Simulation summary

Task: estimate the ωB97M-V//r²SCAN+rVV10 result for TaCl5 adsorbed on a full inhibitor layer of (dimethylamino)trimethylsilane (bound by SiMe3(NMe2) + H* → SiC3H9* + C2H7N; 2.8 per nm²), less one molecule per cell, on amorphous SiO2 with 4.1 OH/nm² (cell footprint 1.45 nm²) (remark: not checked against measurements; one patch of a glass that a learned potential made; the slab has a lower form).
Answer: molecular adsorption energy (negative if bound) -0.97 eV

Q: What does r²SCAN+rVV10 give for MoO2Cl2 adsorbed on a full inhibitor layer of butanal (bound by butanal → C4H7O* + H*; 3.8 per nm²), less one molecule per cell, on bare C54-TiSi2(001) (1.57 nm² cell) (remark: not checked against measurements; includes a rearrangement of the surface; the slab has a lower form)?
A: The molecular adsorption energy (negative if bound) is -3.37 eV.

Task: estimate the HSE06-D3(BJ)//r²SCAN+rVV10 result for tricarbonyl(cycloheptatriene)molybdenum adsorbed on a full inhibitor layer of (dimethylamino)trimethylsilane (bound by SiMe3(NMe2) + H* → SiC3H9* + C2H7N; 2.7 per nm²), less one molecule per cell, on amorphous Al2O3 with 7.2 OH/nm² (cell footprint 1.11 nm²) (remark: not checked against measurements; one patch of a glass that a learned potential made; the slab has a lower form).
Answer: molecular adsorption energy (negative if bound) -1.03 eV

Q: What does optB88-vdW//r²SCAN+rVV10 give for (ethylcyclopentadienyl)(pyrrolyl)ruthenium adsorbed on a full inhibitor layer of bis(dimethylamino)dimethylsilane (bound by SiMe2(NMe2)2 → SiC6H17N2* + ½ H2; 1.9 per nm²) on clean Ru(0001) (cell footprint 1.57 nm²) (remark: not checked against measurements; it binds more strongly between the inhibitors)?
A: The molecular adsorption energy (negative if bound) is -0.89 eV.

Q: What does HSE06-D3(BJ)//r²SCAN+rVV10 give for pentakis(dimethylamido)tantalum adsorbed on amorphous Si3N4 with 4.3 NH2 and 4.3 NH per nm² (1.16 nm² cell) (remark: not checked against measurements; one patch of a glass that a learned potential made; the slab has a lower form)?
A: The molecular adsorption energy (negative if bound) is -1.15 eV.

Q: What does optB88-vdW//r²SCAN+rVV10 give for 1-hexene adsorbed on clean W(110) (cell footprint 1.13 nm²) (remark: not checked against measurements)?
A: The molecular adsorption energy (negative if bound) is -1.96 eV.

Q: What does HSE06-D3(BJ)//r²SCAN+rVV10 give for C6H6 adsorbed on amorphous HfO2 with 6.7 OH/nm² (cell footprint 1.19 nm²) (remark: not checked against measurements; one patch of a glass that a learned potential made)?
A: The molecular adsorption energy (negative if bound) is -0.89 eV.

Q: What does RPBE//r²SCAN+rVV10 give for 3-hexyne adsorbed on bare Cu(111) (0.88 nm² cell) (remark: not checked against measurements)?
A: The molecular adsorption energy (negative if bound) is 0.09 eV.

Q: What does r²SCAN+rVV10 give for MoO2Cl2 adsorbed on a full inhibitor layer of butanal (bound by butanal + H* → C4H9O*; 3.0 per nm²), less one molecule per cell, on hydroxylated monoclinic ZrO2(-111) facet bearing 4.5 bridging OH groups per square nanometer (cell footprint 1.33 nm²) (remark: not checked against measurements)?
A: The molecular adsorption energy (negative if bound) is -2.22 eV.

Q: What does optB88-vdW//r²SCAN+rVV10 give for MoCl5 adsorbed on a full inhibitor layer of butanethiol (bound by BuSH + OH* → C4H9S* + H2O; 5.6 per nm²), less one molecule per cell, on Cu2O(100) with 5.6 bridging OH/nm² (model of native copper oxide) (cell footprint 1.43 nm²) (remark: not checked against measurements)?
A: The molecular adsorption energy (negative if bound) is -1.19 eV.

Task: estimate the rev-vdW-DF2//r²SCAN+rVV10 result for H2 adsorbed on amorphous Ta2O5 with 4.7 OH groups per square nanometer and surface-bound MoCl4 and Cl from MoCl5 dissociation (one surface oxygen atom abstracted by the molybdenum atom in the relaxed product) (cell footprint 1.27 nm²) (remark: not checked against measurements; one patch of a glass that a learned potential made; the precursor's own reaction is doubtful; the reference surface relaxed to a lower form; the slab has a lower form).
Answer: molecular adsorption energy (negative if bound) -0.07 eV

Task: estimate the r²SCAN+rVV10 result for MoOCl4 adsorbed on a full inhibitor layer of acetylacetone (enol) (bound by Hacac → C5H7O2* + ½ H2; 3.4 per nm²) on bare TiN(100) (1.78 nm² cell) (remark: not checked against measurements; its electronic state is in doubt; the adsorbed precursor is ionized, so this holds only at about one per cell).
Answer: molecular adsorption energy (negative if bound) -2.74 eV